At the r2SCAN+rVV10 level, interstitial N in Mg3CdTe4 [P-43m] (an ordered alloy) shows a Bader charge of the N atom in charge state +1 of -1.43 e, a Bader charge of the N atom in charge state 0 of -1.46 e, a Bader charge of the N atom in charge state -1 of -1.92 e and a Bader charge of the N atom in charge state -3 of -2.11 e.
At the HSE06 on r2SCAN geometries level, an O atom (bonded to 1 Ga and 3 Zn; 3.30 Å from the defect) at an O vacancy (charge +2; the missing O was bonded to 2 Ga and 1 Zn; nearest metals Ga at 1.7 Å, Ga at 2.3 Å, Zn at 2.5 Å, Ga at 3.4 Å and Zn at 3.7 Å) in non-crystalline In–Ga–Zn oxide with [In]:[Ga]:[Zn] = 2:3:1 (remark: such values missed their lab check; a learned potential made the glass; includes a lasting rearrangement of the glass; the sign means little, as η is near 1) shows a NQCC C_Q for ¹⁷O of -2.17 MHz.